Simulation summary

gas-phase ion-pair formation e⁻ + SiH(OEt) → Si(OEt)⁺ + H⁻ + e⁻ by r2SCAN-D4//ωB97X-D3(BJ) (remark: not checked against measurements) → 0 K thermochemical limit for the reaction 8.60 eV
gas-phase dissociative electron attachment e⁻ + HfCp(OH)3 → Hf(OH)3⁻ + Cp by r2SCAN-D4//ωB97X-D3(BJ) (remark: not checked against measurements) → 0 K thermochemical limit for the reaction 3.62 eV
gas-phase ion-pair formation e⁻ + nPrCOOH → CH3CH2CHC(O)OH⁺ (rearranged) + H⁻ + e⁻, parent molecule: butyric acid by PBE0-D3(BJ)//ωB97X-D3(BJ) (remark: not checked against measurements) → 0 K thermochemical limit for the reaction 9.87 eV
gas-phase dissociative electron attachment e⁻ + Ti(C5Me5)(OMe) → Ti(OMe)⁻ + C5Me5 by PBE0-D3(BJ)//ωB97X-D3(BJ) (remark: not checked against measurements) → 0 K thermochemical limit for the reaction 3.65 eV